Calculations on the (010) surface of In2GaAs2Sb in Imm2 (6.4 Å film) with DFT-r2SCAN yield a mean distance to the nearest neighbour of 2.569 Å, a distance between the film's outermost nuclei of 4.595 Å and a shortest distance between two atoms of 2.496 Å.

Calculations on the (100) surface of CoAuSi2 in Pmn21 (7.0 Å film) with DFT-PBE yield a mean distance to the nearest neighbour of 2.293 Å, a distance between the film's outermost nuclei of 5.830 Å and a shortest distance between two atoms of 2.185 Å.

Calculations on a free-standing 2D crystal of trigonal GeSSe in P3m1 (3-layer) with PBE+D3(BJ) yield a mean distance to the nearest neighbour of 2.480 Å, a height between the outermost atoms of 14.60 Å and a mean spacing of the layers of 5.846 Å.

With DFT-r2SCAN, we obtain for a (110) slab of tetragonal HfTaB<sub>2</sub> in P4/mmm (4.7 Å thick layer) a mean distance to the nearest neighbour of 2.286 Å, a distance between the film's outermost nuclei of 2.594 Å and a shortest distance between two atoms of 2.224 Å.

With DFT (LDA), we obtain for a (010) slab of monoclinic MgZn<sub>2</sub>S<sub>3</sub> in Cm (5.7 Å thick layer) a mean distance to the nearest neighbour of 2.267 Å, a distance between the film's outermost nuclei of 3.989 Å and a shortest distance between two atoms of 2.216 Å.

With DFT-PBE, we obtain for a (100) slab of rutile (TiO<sub>2</sub>) (7.0 Å thick layer) a mean distance to the nearest neighbour of 1.881 Å, a distance between the film's outermost nuclei of 6.528 Å and a shortest distance between two atoms of 1.853 Å.

With DFT-PBEsol, we obtain for a (111) slab of alpha-Ta (4.7 Å thick layer) a mean distance to the nearest neighbour of 2.597 Å, a distance between the film's outermost nuclei of 3.322 Å and a shortest distance between two atoms of 2.541 Å.

Calculations on a (010) slab of orthorhombic ordered Zr<sub>0.5</sub>Ti<sub>0.5</sub>N in Pmmn (6.6 Å thick layer) with DFT-PBEsol yield a mean distance to the nearest neighbour of 2.115 Å, a distance between the film's outermost nuclei of 4.590 Å and a shortest distance between two atoms of 2.000 Å.

With rVV10, we obtain for a free-standing 2D crystal of rhombohedral GeSb<sub>2</sub>Se<sub>2</sub>Te<sub>2</sub> in R3m (1-layer) a mean distance to the nearest neighbour of 2.908 Å, a height between the outermost atoms of 11.02 Å and a lattice constant a of 4.176 Å.

With DFT-PBE, we obtain for a (100) slab of orthorhombic PtPdSi<sub>2</sub> in Pmn2<sub>1</sub> (5.3 Å thick layer) a mean distance to the nearest neighbour of 2.401 Å, a distance between the film's outermost nuclei of 3.367 Å and a shortest distance between two atoms of 2.383 Å.

With DFT-PBEsol, we obtain for a (111) slab of cubic PtAg<sub>3</sub> in Pm-3m (6.9 Å thick layer) a mean distance to the nearest neighbour of 2.802 Å, a distance between the film's outermost nuclei of 4.666 Å and a shortest distance between two atoms of 2.765 Å.

With DFT-PBEsol, we obtain for the (110) surface of CuInTe2 in I-42d (6.6 Å film) a mean distance to the nearest neighbour of 2.569 Å, a distance between the film's outermost nuclei of 4.740 Å and a shortest distance between two atoms of 2.493 Å.

With DFT-r2SCAN, we obtain for a (101) slab of CuAl2-type Zr<sub>2</sub>Rh (10.5 Å thick layer) a mean distance to the nearest neighbour of 2.678 Å, a distance between the film's outermost nuclei of 9.003 Å and a shortest distance between two atoms of 2.589 Å.

Calculations on a (110) slab of tetragonal WMoGe<sub>2</sub>Si<sub>2</sub> in P4mm (4.6 Å thick layer) with DFT-PBE yield a mean distance to the nearest neighbour of 2.555 Å, a distance between the film's outermost nuclei of 3.208 Å and a shortest distance between two atoms of 2.503 Å.

With DFT-PBEsol, we obtain for the (11-20) surface of LiMg7 in P-6m2 (6.3 Å film) a mean distance to the nearest neighbour of 3.058 Å, a distance between the film's outermost nuclei of 4.982 Å and a shortest distance between two atoms of 2.976 Å.

Calculations on a free-standing 2D crystal of monoclinic ordered Ge<sub>0.5</sub>Si<sub>0.5</sub>P in Cm (1-layer) with PBE+D3(BJ) yield a mean distance to the nearest neighbour of 2.303 Å, a height between the outermost atoms of 4.860 Å, a lattice constant a of 3.566 Å and a lattice constant b of 20.76 Å.

Calculations on a (11-20) slab of trigonal AuCuSn<sub>2</sub> in P-3m1 (8.6 Å thick layer) with DFT-PBE yield a mean distance to the nearest neighbour of 2.705 Å, a distance between the film's outermost nuclei of 6.497 Å and a shortest distance between two atoms of 2.674 Å.

Calculations on a (100) slab of tetragonal BiCuSeO in P4/nmm (3.9 Å thick layer) with DFT-r2SCAN yield a mean distance to the nearest neighbour of 2.224 Å, a distance between the film's outermost nuclei of 2.084 Å and a shortest distance between two atoms of 2.098 Å.

With DFT-PBE, we obtain for the (100) surface of YNi2Ge2 in I4/mmm (4.1 Å film) a mean distance to the nearest neighbour of 2.397 Å, a distance between the film's outermost nuclei of 2.730 Å and a shortest distance between two atoms of 2.327 Å.

Calculations on a (100) slab of tetragonal BaMnGe in P4/nmm (9.9 Å thick layer) with DFT (LDA) (remark: doubtful: this method may have relaxed the cell to another structure than the given one) yield a mean distance to the nearest neighbour of 2.572 Å, a distance between the film's outermost nuclei of 7.458 Å and a shortest distance between two atoms of 2.292 Å.

With DFT-PBEsol, we obtain for a (001) slab of orthorhombic Ir<sub>3</sub>Pt in Pmmn (10.9 Å thick layer) a mean distance to the nearest neighbour of 2.628 Å, a distance between the film's outermost nuclei of 9.241 Å and a shortest distance between two atoms of 2.616 Å.

With r²SCAN+D3(BJ), we obtain for a free-standing 2D crystal of monoclinic Mg<sub>2</sub>CaCl<sub>6</sub> in C2/m (1-layer) a mean distance to the nearest neighbour of 2.520 Å, a height between the outermost atoms of 2.873 Å, a lattice constant a of 3.743 Å and a lattice constant b of 19.63 Å.

With DFT-PBEsol, we obtain for a (010) slab of monoclinic Li<sub>2</sub>ScBiS<sub>4</sub> in C2/m (5.7 Å thick layer) a mean distance to the nearest neighbour of 2.473 Å, a distance between the film's outermost nuclei of 4.021 Å and a shortest distance between two atoms of 2.393 Å.

With DFT-PBE, we obtain for a (11-20) slab of rhombohedral In<sub>2</sub>GaAl<sub>2</sub>Sb<sub>5</sub> in R3m (9.0 Å thick layer) a mean distance to the nearest neighbour of 2.736 Å, a distance between the film's outermost nuclei of 7.818 Å and a shortest distance between two atoms of 2.673 Å.

Calculations on a (100) slab of monoclinic BaSeS<sub>3</sub> in P2<sub>1</sub>/m (5.4 Å thick layer) with DFT-PBEsol yield a mean distance to the nearest neighbour of 2.391 Å, a distance between the film's outermost nuclei of 3.012 Å and a shortest distance between two atoms of 2.199 Å.

Calculations on a (11-20) slab of trigonal PdInSn in P3m1 (3.4 Å thick layer) with DFT-PBE yield a mean distance to the nearest neighbour of 2.648 Å, a distance between the film's outermost nuclei of 1.903 Å and a shortest distance between two atoms of 2.629 Å.

With DFT-PBE, we obtain for a (110) slab of cubic VNiSi in F-43m (7.8 Å thick layer) a mean distance to the nearest neighbour of 2.320 Å, a distance between the film's outermost nuclei of 5.955 Å and a shortest distance between two atoms of 2.274 Å.

Calculations on a (110) slab of tetragonal Mo<sub>2</sub>Cr in I4/mmm (8.7 Å thick layer) with DFT-PBE (remark: doubtful) yield a mean distance to the nearest neighbour of 2.538 Å, a distance between the film's outermost nuclei of 6.445 Å and a shortest distance between two atoms of 2.479 Å.

With PBE+D3(BJ), we obtain for a sheet of γ-GaSe in R3m (3 layers) a mean distance to the nearest neighbour of 2.468 Å, a height between the outermost atoms of 20.72 Å and a mean spacing of the layers of 7.946 Å.

With DFT-PBE, we obtain for a (0001) slab of rhombohedral NbW<sub>4</sub> in R-3m (13.9 Å thick layer) a mean distance to the nearest neighbour of 2.670 Å, a distance between the film's outermost nuclei of 12.39 Å and a shortest distance between two atoms of 2.517 Å.

Calculations on a free-standing 2D crystal of trigonal ScGe<sub>2</sub>SbSe<sub>5</sub> in P3m1 (2-layer) with rev-vdW-DF2 yield a mean distance to the nearest neighbour of 2.760 Å, a height between the outermost atoms of 29.22 Å and a mean spacing of the layers of 16.08 Å.

With DFT-PBEsol, we obtain for the (110) surface of TiPdZn2 in P4/mmm (4.2 Å film) a mean distance to the nearest neighbour of 2.606 Å, a distance between the film's outermost nuclei of 2.365 Å and a shortest distance between two atoms of 2.576 Å.